Relaxed structures from a DFT study of the reaction O-H* + V(NMe2)4 → O-V(NMe2)3* + HNMe2 (first ligand exchange) on α-cristobalite SiO2(101) with 4.9 single silanols per nm²

They can include metastable forms and reference structures, such as a clean host or a free molecule. Learned potentials proposed many of the starting structures, and made any amorphous part.

A slab (C8H40N4O64Si32V, net moment 1 μB), relaxed in r2SCAN+rVV10 with the first 40 atoms held:
149
Lattice="12.8567 0 0 -2.0524 12.6918 0 0 0 27.5" pbc="T T F"
H 7.08 2.814 6
H 3.353 5.987 6
H -0.375 9.16 6
H 8.755 12.333 6
H 1.73 0.184 6.474
H 10.859 3.357 6.474
H 7.132 6.53 6.474
H 3.405 9.703 6.474
O 5.86 1.102 7.332
O 2.133 4.275 7.332
O 11.262 7.448 7.332
O 7.535 10.621 7.332
Si 6.589 2.542 7.355
Si 2.862 5.715 7.355
Si -0.866 8.888 7.355
Si 8.264 12.061 7.355
Si 2.254 0.295 7.843
O 9.267 0.518 7.773
Si 11.383 3.467 7.843
O 5.539 3.691 7.773
Si 7.656 6.64 7.843
O 1.812 6.864 7.773
Si 3.929 9.813 7.843
O 10.941 10.037 7.773
O 0 2.816 7.898
O 9.129 5.989 7.898
O 5.402 9.162 7.898
O 1.675 12.335 7.898
Si 5.232 0.017 8.345
O 2.383 1.84 8.29
Si 1.505 3.19 8.345
O 11.512 5.013 8.29
Si 10.634 6.363 8.345
O 7.785 8.186 8.29
Si 6.907 9.536 8.345
O 4.058 11.358 8.29
O 7.806 2.577 8.414
O 4.078 5.75 8.414
O 0.351 8.923 8.414
O 9.481 12.096 8.414
Si 9.104 1.72 8.854
O 10.408 2.674 8.863
Si 5.378 4.891 8.852
O 6.679 5.848 8.863
Si 1.65 8.064 8.853
O 2.953 9.019 8.864
Si 10.783 11.239 8.855
O -0.775 12.197 8.863
O 5.249 0.681 9.809
O 1.533 3.839 9.821
O 10.65 7.014 9.82
O 6.903 10.162 9.832
O 5.191 4.301 10.346
O 1.445 7.483 10.346
O 8.912 1.157 10.357
O 10.616 10.673 10.361
Si 4.581 0.441 11.25
O 0.054 2.198 11.227
O 9.166 5.381 11.234
O 1.754 11.708 11.233
Si 0.851 3.608 11.258
Si 9.967 6.79 11.258
O 5.445 8.567 11.336
Si 6.238 9.978 11.291
O 3.545 1.641 11.573
O -0.163 4.821 11.583
O 8.966 8.011 11.594
O 5.246 11.214 11.591
Si 9.374 1.386 11.892
Si 5.649 4.538 11.882
Si 1.919 7.701 11.881
Si 11.075 10.904 11.9
O 10.85 0.784 12.145
O 3.38 7.07 12.125
O 7.122 3.938 12.158
O 5.763 6.107 12.222
O 2.046 9.27 12.231
O -0.308 10.32 12.191
O 9.502 2.958 12.251
O -1.684 12.476 12.262
O 5.746 0.498 12.362
Si 12.397 1.162 12.367
O 1.999 3.614 12.4
Si 8.667 4.333 12.372
O 11.124 6.793 12.39
Si 4.916 7.471 12.412
O 7.425 10.006 12.395
Si 1.255 10.666 12.38
Si 3.328 2.75 12.733
Si -0.407 5.934 12.736
Si 8.738 9.131 12.746
O 4.595 3.751 12.831
O 0.856 6.937 12.837
O 10.014 10.123 12.841
Si 5 12.309 12.769
O 8.328 0.62 12.857
O -0.224 1.854 13.83
O 8.912 5.016 13.836
O 1.561 11.339 13.835
O 5.063 8.031 13.924
O 2.999 2.004 14.147
H 9.833 5.01 14.137
O -0.763 5.19 14.144
H 2.5 11.312 14.089
O 4.64 11.538 14.125
H 0.687 1.813 14.155
H 5.941 8.305 14.211
O 8.415 8.408 14.169
H 3.352 1.113 14.262
H -0.404 4.305 14.275
H 8.696 7.493 14.274
H 7.374 2.675 14.614
H 8.583 12.598 14.558
H 7.245 11.5 14.915
H 6.357 1.293 15.049
H 4.891 11.724 15.108
C 8.153 11.945 15.326
C 6.771 2.234 15.417
H 8.872 11.134 15.512
H 5.93 2.916 15.605
H 11.535 1.332 16.335
H 4.809 9.624 16.273
H 8.682 3.791 16.417
H 2.927 11.209 16.461
N 7.539 2.021 16.627
N 7.874 12.667 16.551
H 6.444 10.176 16.683
N 4.976 11.687 16.699
H 5.317 0.208 16.889
C 5.386 10.3 16.917
C 11.112 0.632 17.069
C 3.572 11.867 17.06
V 8.239 0.394 17.207
C 8.057 3.269 17.154
H 9.84 12.588 17.308
H 7.236 3.95 17.422
H 10.878 1.184 17.981
H 5.223 9.995 17.959
H 8.653 3.091 18.051
H 3.395 11.625 18.116
N 8.338 0.437 19.059
H 7.857 11.748 19.179
H 6.736 1.77 19.278
C 7.177 12.292 19.835
C 7.403 1.165 19.892
H 6.621 11.561 20.437
H 9.829 0.204 20.531
H 6.79 0.483 20.498
H 7.932 1.831 20.589

A slab (C8H40N4O64Si32V, net moment 1 μB), relaxed in r2SCAN+rVV10 with the first 40 atoms held:
149
Lattice="12.8567 0 0 -2.0524 12.6918 0 0 0 27.5" pbc="T T F"
H 7.08 2.814 6
H 3.353 5.987 6
H -0.375 9.16 6
H 8.755 12.333 6
H 1.73 0.184 6.474
H 10.859 3.357 6.474
H 7.132 6.53 6.474
H 3.405 9.703 6.474
O 5.86 1.102 7.332
O 2.133 4.275 7.332
O 11.262 7.448 7.332
O 7.535 10.621 7.332
Si 6.589 2.542 7.355
Si 2.862 5.715 7.355
Si -0.866 8.888 7.355
Si 8.264 12.061 7.355
Si 2.254 0.295 7.843
O 9.267 0.518 7.773
Si 11.383 3.467 7.843
O 5.539 3.691 7.773
Si 7.656 6.64 7.843
O 1.812 6.864 7.773
Si 3.929 9.813 7.843
O 10.941 10.037 7.773
O 0 2.816 7.898
O 9.129 5.989 7.898
O 5.402 9.162 7.898
O 1.675 12.335 7.898
Si 5.232 0.017 8.345
O 2.383 1.84 8.29
Si 1.505 3.19 8.345
O 11.512 5.013 8.29
Si 10.634 6.363 8.345
O 7.785 8.186 8.29
Si 6.907 9.536 8.345
O 4.058 11.358 8.29
O 7.806 2.577 8.414
O 4.078 5.75 8.414
O 0.351 8.923 8.414
O 9.481 12.096 8.414
Si 9.104 1.72 8.854
O 10.408 2.674 8.863
Si 5.378 4.891 8.852
O 6.679 5.848 8.864
Si 1.65 8.064 8.853
O 2.953 9.019 8.864
Si 10.783 11.239 8.855
O -0.775 12.197 8.863
O 5.249 0.68 9.809
O 1.534 3.839 9.821
O 10.651 7.014 9.82
O 6.904 10.162 9.832
O 5.191 4.3 10.345
O 1.445 7.482 10.346
O 8.911 1.157 10.357
O 10.616 10.673 10.362
O 0.055 2.197 11.226
O 9.166 5.381 11.233
O 1.754 11.708 11.234
Si 4.582 0.44 11.25
Si 0.852 3.608 11.257
Si 9.967 6.79 11.258
O 5.445 8.567 11.335
Si 6.238 9.978 11.291
O 3.546 1.64 11.574
O -0.162 4.82 11.582
O 8.966 8.01 11.594
O 5.247 11.215 11.591
Si 9.375 1.387 11.892
Si 5.649 4.538 11.881
Si 1.92 7.701 11.881
Si 11.075 10.904 11.9
O 10.851 0.784 12.143
O 3.38 7.07 12.126
O 9.503 2.958 12.25
O 7.123 3.938 12.157
O 5.764 6.107 12.22
O 2.046 9.269 12.232
O -0.307 10.32 12.19
O -1.684 12.475 12.263
O 5.746 0.497 12.363
Si 12.398 1.162 12.366
O 2 3.614 12.399
Si 8.667 4.333 12.371
O 11.124 6.793 12.39
Si 4.916 7.471 12.412
O 7.426 10.006 12.395
Si 1.255 10.665 12.38
Si 3.329 2.75 12.734
Si -0.407 5.933 12.736
Si 8.738 9.131 12.746
O 4.596 3.752 12.831
O 0.856 6.936 12.837
O 10.015 10.123 12.841
Si 5.001 12.309 12.77
O 8.329 0.621 12.858
O -0.224 1.856 13.829
O 8.912 5.016 13.835
O 1.56 11.337 13.836
O 5.065 8.03 13.924
O 3.001 2.005 14.148
H 9.833 5.009 14.136
O -0.763 5.189 14.144
H 2.499 11.309 14.09
O 4.643 11.536 14.125
H 0.686 1.813 14.156
H 5.945 8.302 14.21
O 8.414 8.408 14.168
H 3.355 1.115 14.264
H -0.405 4.303 14.274
H 8.698 7.494 14.276
H 8.578 12.588 14.545
H 7.326 2.667 14.598
H 7.248 11.485 14.915
H 6.325 1.281 15.057
H 4.9 11.719 15.106
C 8.155 11.938 15.319
C 6.742 2.224 15.415
H 8.879 11.132 15.507
H 5.902 2.902 15.62
H 11.531 1.335 16.31
H 4.836 9.614 16.274
H 8.671 3.787 16.365
H 2.944 11.188 16.455
N 7.875 12.667 16.54
N 7.535 2.017 16.609
H 6.465 10.178 16.695
N 4.987 11.678 16.702
H 5.319 0.188 16.888
C 5.404 10.294 16.922
C 11.112 0.64 17.05
C 8.065 3.268 17.119
C 3.581 11.849 17.059
V 8.242 0.396 17.197
H 9.843 12.599 17.293
H 7.251 3.95 17.406
H 10.879 1.198 17.959
H 8.684 3.092 18.002
H 5.237 9.988 17.963
H 3.401 11.603 18.113
N 8.345 0.46 19.048
H 7.876 11.785 19.179
H 6.735 1.783 19.256
C 7.193 12.331 19.83
C 7.405 1.188 19.876
H 6.645 11.603 20.444
H 9.843 0.257 20.517
H 6.797 0.508 20.488
H 7.929 1.864 20.568

A slab (C8H40N4O64Si32V, net moment 1 μB), relaxed in r2SCAN+rVV10 with the first 40 atoms held:
149
Lattice="12.8567 0 0 -2.0524 12.6918 0 0 0 27.5" pbc="T T F"
H 7.08 2.814 6
H 3.353 5.987 6
H -0.375 9.16 6
H 8.755 12.333 6
H 1.73 0.184 6.474
H 10.859 3.357 6.474
H 7.132 6.53 6.474
H 3.405 9.703 6.474
O 5.86 1.102 7.332
O 2.133 4.275 7.332
O 11.262 7.448 7.332
O 7.535 10.621 7.332
Si 6.589 2.542 7.355
Si 2.862 5.715 7.355
Si -0.866 8.888 7.355
Si 8.264 12.061 7.355
Si 2.254 0.295 7.843
O 9.267 0.518 7.773
Si 11.383 3.467 7.843
O 5.539 3.691 7.773
Si 7.656 6.64 7.843
O 1.812 6.864 7.773
Si 3.929 9.813 7.843
O 10.941 10.037 7.773
O 0 2.816 7.898
O 9.129 5.989 7.898
O 5.402 9.162 7.898
O 1.675 12.335 7.898
Si 5.232 0.017 8.345
O 2.383 1.84 8.29
Si 1.505 3.19 8.345
O 11.512 5.013 8.29
Si 10.634 6.363 8.345
O 7.785 8.186 8.29
Si 6.907 9.536 8.345
O 4.058 11.358 8.29
O 7.806 2.577 8.414
O 4.078 5.75 8.414
O 0.351 8.923 8.414
O 9.481 12.096 8.414
Si 9.107 1.721 8.848
O 10.407 2.678 8.862
Si 5.378 4.891 8.851
O 6.679 5.848 8.863
Si 1.649 8.064 8.853
O 2.953 9.018 8.864
Si 10.782 11.238 8.855
O -0.775 12.196 8.863
O 5.249 0.665 9.818
O 1.527 3.829 9.826
O 10.654 7.016 9.819
O 6.898 10.16 9.835
O 8.931 1.147 10.345
O 5.19 4.3 10.343
O 1.438 7.486 10.346
O 10.61 10.672 10.361
O 0.041 2.197 11.25
O 9.153 5.397 11.231
O 1.728 11.699 11.233
Si 4.57 0.423 11.254
Si 0.847 3.602 11.264
Si 9.967 6.797 11.256
O 5.444 8.565 11.338
Si 6.234 9.978 11.296
O 3.545 1.635 11.571
O -0.162 4.821 11.585
O 8.971 8.022 11.587
O 5.245 11.212 11.609
Si 9.383 1.398 11.878
Si 5.649 4.534 11.879
Si 1.916 7.698 11.88
Si 11.07 10.901 11.9
O 7.125 3.934 12.149
O 3.376 7.062 12.111
O 10.843 0.776 12.174
O 9.523 2.974 12.213
O 5.762 6.103 12.223
O 2.046 9.266 12.239
O -0.319 10.301 12.186
O -1.682 12.472 12.261
O 5.713 0.453 12.388
Si 12.393 1.153 12.388
O 1.999 3.608 12.403
Si 8.669 4.335 12.36
O 11.12 6.791 12.391
Si 4.91 7.465 12.41
O 7.421 10.003 12.401
Si 1.241 10.655 12.382
Si 3.329 2.744 12.732
Si -0.41 5.933 12.737
Si 8.737 9.132 12.746
O 8.303 0.671 12.825
O 4.597 3.746 12.826
O 0.853 6.936 12.838
O 10.006 10.131 12.846
Si 5.007 12.318 12.781
O 8.912 4.998 13.834
O 1.525 11.33 13.841
O -0.226 1.831 13.856
O 5.037 8.022 13.923
O 3.005 2 14.148
H 9.833 4.987 14.136
O -0.765 5.19 14.146
H 0.687 1.799 14.174
H 5.909 8.302 14.223
O 8.418 8.402 14.165
H 2.441 11.269 14.151
O 4.752 11.634 14.204
H 3.373 1.117 14.27
H -0.399 4.308 14.282
H 8.711 7.491 14.273
H 6.955 2.788 14.509
H 7.848 11.755 14.617
H 5.41 11.834 15.005
H 6.309 1.243 15.065
H 9.695 0.727 15.175
C 6.527 2.268 15.375
C 7.672 12.379 15.503
H 5.574 2.759 15.619
H 6.72 9.945 15.868
N 6.41 12.013 16.152
H 8.524 12.247 16.182
H 8.013 4.294 16.324
H 3.575 11.718 16.446
N 7.439 2.281 16.505
C 6.488 10.65 16.676
H 4.361 0.055 17.147
C 7.583 3.608 17.066
H 5.537 10.36 17.125
V 7.776 0.672 17.366
H 6.611 4.024 17.368
H 7.278 10.55 17.432
C 3.153 12.082 17.385
H 10.154 2.257 17.505
H 8.232 3.589 17.941
H 2.744 11.215 17.923
N 6.218 0.06 18.178
H 11.148 1.147 18.463
C 10.222 1.737 18.463
N 9.061 0.896 18.673
H 4.851 1.311 19.202
H 10.314 2.492 19.257
C 5.675 0.611 19.401
C 9.166 0.092 19.872
H 8.016 12.156 19.857
H 6.448 1.145 19.956
H 6.245 12.133 19.97
H 3.227 12.507 20.047
H 9.227 0.727 20.768

A slab (C8H40N4O64Si32V, net moment 1 μB), relaxed in r2SCAN+rVV10 with the first 40 atoms held:
149
Lattice="12.8567 0 0 -2.0524 12.6918 0 0 0 27.5" pbc="T T F"
H 7.08 2.814 6
H 3.353 5.987 6
H -0.375 9.16 6
H 8.755 12.333 6
H 1.73 0.184 6.474
H 10.859 3.357 6.474
H 7.132 6.53 6.474
H 3.405 9.703 6.474
O 5.86 1.102 7.332
O 2.133 4.275 7.332
O 11.262 7.448 7.332
O 7.535 10.621 7.332
Si 6.589 2.542 7.355
Si 2.862 5.715 7.355
Si -0.866 8.888 7.355
Si 8.264 12.061 7.355
Si 2.254 0.294 7.843
O 9.266 0.518 7.774
Si 11.383 3.467 7.843
O 5.539 3.691 7.774
Si 7.656 6.64 7.843
O 1.812 6.864 7.774
Si 3.929 9.813 7.843
O 10.942 10.037 7.774
O 0 2.816 7.898
O 9.129 5.989 7.898
O 5.402 9.162 7.898
O 1.675 12.335 7.898
Si 5.232 0.017 8.345
O 2.383 1.84 8.29
Si 1.505 3.19 8.345
O 11.512 5.013 8.29
Si 10.634 6.363 8.345
O 7.785 8.186 8.29
Si 6.907 9.536 8.345
O 4.058 11.358 8.29
O 7.806 2.577 8.414
O 4.078 5.75 8.414
O 0.351 8.923 8.414
O 9.48 12.096 8.414
Si 9.107 1.72 8.852
O 10.408 2.676 8.864
Si 5.377 4.892 8.856
O 6.68 5.846 8.864
Si 1.649 8.066 8.854
O 2.955 9.017 8.865
Si 10.774 11.238 8.85
O -0.774 12.187 8.866
O 5.272 0.629 9.837
O 1.54 3.832 9.823
O 10.669 7.003 9.823
O 6.926 10.168 9.828
O 10.519 10.676 10.342
O 8.925 1.156 10.353
O 5.186 4.329 10.361
O 1.445 7.507 10.357
O 0.121 2.112 11.202
O 9.2 5.329 11.213
Si 4.62 0.37 11.288
Si 0.878 3.545 11.26
Si 9.994 6.74 11.258
O 5.487 8.499 11.256
Si 6.27 9.92 11.277
O 1.765 11.657 11.262
O 3.604 1.588 11.603
O -0.165 4.728 11.609
O 8.978 7.943 11.602
O 5.255 11.124 11.625
Si 9.405 1.368 11.886
Si 5.654 4.524 11.901
Si 1.911 7.694 11.897
Si 11.046 10.84 11.863
O -0.344 10.194 11.985
O 10.879 0.758 12.124
O 7.134 3.926 12.138
O 3.391 7.095 12.122
O 9.521 2.933 12.271
O 5.757 6.086 12.303
O 1.998 9.244 12.342
O -1.674 12.396 12.288
O 5.77 0.382 12.423
Si 12.432 1.103 12.356
O 2.033 3.562 12.393
Si 8.68 4.306 12.365
O 11.152 6.734 12.39
Si 4.932 7.471 12.385
O 7.439 9.926 12.395
Si 1.165 10.638 12.376
Si -0.389 5.861 12.745
O 8.355 0.595 12.833
Si 3.359 2.701 12.751
O 4.614 3.718 12.845
O 0.881 6.858 12.83
Si 8.752 9.058 12.756
O 10.025 10.053 12.845
Si 5.066 12.247 12.786
O -0.192 1.831 13.8
O 8.906 5.022 13.817
O 1.275 11.383 13.799
O 5.096 8.168 13.852
H 0.718 1.797 14.13
O 3.017 1.958 14.162
H 9.81 4.976 14.159
O -0.729 5.142 14.169
H 8.683 7.392 14.244
H 5.999 8.236 14.19
O 8.433 8.321 14.173
O 4.96 11.55 14.243
H 3.329 1.047 14.253
H -0.424 4.233 14.275
H 4.659 10.636 14.266
H -0.058 8.715 14.402
H 1.119 10.84 14.666
H 2.43 8.793 14.858
H -0.722 12.166 15.26
C -0.206 9.029 15.442
H -1.135 9.599 15.494
H 2.583 12.224 15.749
H 10.47 12.334 15.833
C 2.168 9.086 15.881
N 0.917 9.846 15.907
H -0.319 8.117 16.042
C -1.335 12.509 16.098
H 0.849 0.905 16.201
H 2.983 9.696 16.278
H 2.096 8.17 16.481
H 4.539 1.073 16.633
C 4.824 0.013 16.71
H 3.856 12.666 16.877
N -0.981 11.818 17.32
V 0.622 10.894 17.489
N 2.062 12.032 17.781
H 10.033 12.101 18.298
C -1.752 12.291 18.45
H 0.42 0.683 18.599
H 11.301 9.373 18.609
N 0.488 9.725 18.916
H 4.078 1.028 19.057
H -0.626 7.934 19.066
C 2.299 12.655 19.066
C -0.735 9.015 19.232
H 3.361 12.593 19.343
H 2.529 9.773 19.39
H -1.443 11.785 19.366
H 1.786 8.167 19.517
C 1.621 9.241 19.678
H 1.717 12.161 19.847
H -1.014 9.157 20.286
H 1.462 9.387 20.756

A slab (C6H33N3O64Si32V, net moment 1 μB), relaxed in r2SCAN+rVV10 with the first 40 atoms held:
139
Lattice="12.8567 0 0 -2.0524 12.6918 0 0 0 27.5" pbc="T T F"
H 7.08 2.814 6
H 3.353 5.987 6
H -0.375 9.16 6
H 8.755 12.333 6
H 1.73 0.184 6.474
H 10.859 3.357 6.474
H 7.132 6.53 6.474
H 3.405 9.703 6.474
O 5.86 1.102 7.332
O 2.133 4.275 7.332
O 11.262 7.448 7.332
O 7.535 10.621 7.332
Si 6.589 2.542 7.355
Si 2.862 5.715 7.355
Si -0.866 8.888 7.355
Si 8.264 12.061 7.355
Si 2.254 0.295 7.843
O 9.267 0.518 7.773
Si 11.383 3.467 7.843
O 5.539 3.691 7.773
Si 7.656 6.64 7.843
O 1.812 6.864 7.773
Si 3.929 9.813 7.843
O 10.941 10.037 7.773
O 0 2.816 7.898
O 9.129 5.989 7.898
O 5.402 9.162 7.898
O 1.675 12.335 7.898
Si 5.232 0.017 8.345
O 2.383 1.84 8.29
Si 1.505 3.19 8.345
O 11.512 5.013 8.29
Si 10.634 6.363 8.345
O 7.785 8.186 8.29
Si 6.907 9.536 8.345
O 4.058 11.358 8.29
O 7.806 2.577 8.414
O 4.078 5.75 8.414
O 0.351 8.923 8.414
O 9.481 12.096 8.414
Si 9.107 1.72 8.852
O 10.408 2.677 8.863
Si 5.377 4.891 8.854
O 6.68 5.846 8.864
Si 1.65 8.066 8.854
O 2.955 9.018 8.864
Si 10.777 11.238 8.851
O -0.775 12.191 8.865
O 5.257 0.64 9.834
O 1.527 3.841 9.818
O 10.667 7.004 9.823
O 6.919 10.168 9.829
O 10.55 10.669 10.346
O 8.934 1.156 10.356
O 5.183 4.318 10.354
O 1.45 7.499 10.354
O 0.112 2.131 11.217
O 9.185 5.338 11.209
Si 4.604 0.378 11.286
Si 0.862 3.567 11.255
Si 9.982 6.748 11.253
O 5.471 8.509 11.261
Si 6.258 9.927 11.277
O 1.762 11.659 11.25
O 3.586 1.592 11.621
O -0.182 4.749 11.602
O 8.966 7.955 11.584
O 5.248 11.136 11.622
Si 9.407 1.375 11.89
Si 5.653 4.52 11.892
Si 1.914 7.697 11.894
Si 11.061 10.847 11.872
O -0.329 10.212 12.044
O 10.879 0.769 12.148
O 7.13 3.919 12.135
O 3.386 7.077 12.128
O 9.521 2.943 12.269
O 5.761 6.085 12.276
O 2.025 9.247 12.317
O -1.675 12.407 12.282
O 5.764 0.399 12.414
Si 12.435 1.114 12.371
O 2.028 3.604 12.374
Si 8.673 4.311 12.362
O 11.13 6.746 12.393
Si 4.927 7.464 12.38
O 7.43 9.935 12.394
Si 1.197 10.643 12.393
Si 3.338 2.729 12.745
Si -0.403 5.882 12.74
Si 8.746 9.067 12.743
O 8.352 0.604 12.834
O 4.611 3.722 12.843
O 0.863 6.881 12.823
O 10.021 10.059 12.837
Si 5.058 12.263 12.778
O -0.173 1.828 13.819
O 8.894 5.03 13.814
O 1.379 11.352 13.815
O 5.102 8.136 13.855
H 0.752 1.836 14.111
O 2.937 2.033 14.165
H 9.795 4.984 14.16
O -0.734 5.167 14.168
H 8.67 7.389 14.221
H 6.01 8.245 14.167
O 8.433 8.323 14.159
O 4.946 11.577 14.242
H -0.412 4.266 14.289
H 4.525 10.712 14.288
H 3.335 1.18 14.374
H 10.57 11.512 15.03
H 1.065 7.975 15.216
H 2.783 7.591 15.264
H 5.08 0.277 15.398
H 10.882 9.055 15.423
V 1.169 10.878 15.607
H -1.012 12.618 15.578
C 1.969 8.075 15.818
C -1.546 11.697 15.817
N -0.617 10.587 15.935
H 4.365 9.135 16.145
N 2.284 9.467 16.062
C -1.298 9.345 16.237
C 4.715 0.475 16.41
H -0.587 8.54 16.409
H 4.435 1.534 16.483
C 3.568 9.629 16.716
N 1.545 12.302 16.738
H 1.825 7.519 16.756
H 3.824 10.683 16.825
H 10.766 11.851 16.758
H 5.565 0.311 17.089
H 10.948 9.457 17.144
H 3.557 9.177 17.718
C 1.094 12.469 18.101
H 2.857 0.819 18.292
H 0.233 11.829 18.293
H 1.883 12.212 18.824

A slab (C6H33N3O64Si32V, net moment 1 μB), relaxed in r2SCAN+rVV10 with the first 40 atoms held:
139
Lattice="12.8567 0 0 -2.0524 12.6918 0 0 0 27.5" pbc="T T F"
H 7.08 2.814 6
H 3.353 5.987 6
H -0.375 9.16 6
H 8.755 12.333 6
H 1.73 0.184 6.474
H 10.859 3.357 6.474
H 7.132 6.53 6.474
H 3.405 9.703 6.474
O 5.86 1.102 7.332
O 2.133 4.275 7.332
O 11.262 7.448 7.332
O 7.535 10.621 7.332
Si 6.589 2.542 7.355
Si 2.862 5.715 7.355
Si -0.866 8.888 7.355
Si 8.264 12.061 7.355
Si 2.254 0.295 7.843
O 9.267 0.518 7.773
Si 11.383 3.467 7.843
O 5.539 3.691 7.773
Si 7.656 6.64 7.843
O 1.812 6.864 7.773
Si 3.929 9.813 7.843
O 10.941 10.037 7.773
O 0 2.816 7.898
O 9.129 5.989 7.898
O 5.402 9.162 7.898
O 1.675 12.335 7.898
Si 5.232 0.017 8.345
O 2.383 1.84 8.29
Si 1.505 3.19 8.345
O 11.512 5.013 8.29
Si 10.634 6.363 8.345
O 7.785 8.186 8.29
Si 6.907 9.536 8.345
O 4.058 11.358 8.29
O 7.806 2.577 8.414
O 4.078 5.75 8.414
O 0.351 8.923 8.414
O 9.481 12.096 8.414
Si 9.109 1.722 8.85
Si 10.775 11.239 8.849
O 10.408 2.68 8.863
Si 5.376 4.89 8.859
O 6.68 5.845 8.864
Si 1.65 8.064 8.855
O 2.954 9.018 8.864
O -0.773 12.187 8.866
O 5.231 0.631 9.846
O 1.531 3.865 9.801
O 10.672 7.003 9.823
O 6.948 10.16 9.828
O 10.518 10.682 10.343
O 8.948 1.155 10.353
O 5.181 4.324 10.364
O 1.455 7.49 10.354
O 0.162 2.112 11.18
Si 0.885 3.565 11.239
O 9.195 5.332 11.208
O 5.49 8.483 11.236
Si 4.612 0.361 11.319
Si 9.996 6.739 11.255
Si 6.277 9.901 11.265
O 1.777 11.636 11.275
O -0.184 4.723 11.6
O 8.981 7.945 11.595
O 5.27 11.115 11.592
O 3.597 1.555 11.72
Si 9.432 1.373 11.883
Si 5.654 4.508 11.906
Si 1.917 7.674 11.896
Si 11.051 10.845 11.861
O -0.348 10.179 11.98
O 10.913 0.786 12.139
O 7.138 3.914 12.131
O 3.4 7.08 12.13
O 9.529 2.939 12.272
O 2.064 3.623 12.332
O 5.767 6.073 12.304
O 2.012 9.224 12.325
O -1.661 12.398 12.293
O 5.798 0.364 12.424
Si 12.473 1.123 12.351
Si 8.68 4.306 12.36
O 11.147 6.732 12.393
Si 4.943 7.458 12.374
O 7.43 9.911 12.401
Si 1.166 10.605 12.375
Si -0.394 5.854 12.741
Si 8.755 9.056 12.75
O 8.385 0.582 12.818
Si 3.333 2.73 12.808
O 0.881 6.845 12.828
O 10.019 10.064 12.842
Si 5.098 12.231 12.757
O 4.633 3.703 12.869
O -0.119 1.879 13.776
O 8.902 5.025 13.813
O 5.149 8.174 13.832
O 1.262 11.286 13.814
H 0.821 1.956 14.026
O 2.825 2.17 14.233
H 9.807 4.977 14.152
O -0.734 5.128 14.162
H 8.705 7.385 14.233
H 6.055 8.164 14.169
O 8.448 8.313 14.169
H 4.957 10.538 14.196
O 4.997 11.501 14.202
H -0.437 4.215 14.255
H 3.164 1.427 14.812
H 3.133 9.674 14.998
H 10.316 11.739 15.037
H 10.877 9.389 15.32
H 3.385 12.687 15.375
H 0.625 0.288 15.62
V 0.953 11.377 15.611
C -1.849 12.002 15.847
H 5.228 1.662 15.927
N -0.805 11.008 15.99
C 3.032 9.458 16.06
N 3.537 0.415 16.193
C 4.985 0.614 16.151
H 2.953 8.368 16.166
C -1.345 9.671 16.168
H -0.541 8.942 16.258
H 3.948 9.779 16.575
N 1.85 10.107 16.594
H 10.421 12.087 16.772
H 5.452 0.356 17.11
H 10.89 9.625 17.073
H 3.074 2.224 17.166
H 1.86 0.948 17.345
C 2.93 1.143 17.295
H 1.417 8.641 18.042
C 1.56 9.728 17.959
H 3.379 0.861 18.257
H 0.653 10.224 18.308
H 2.384 10.002 18.632
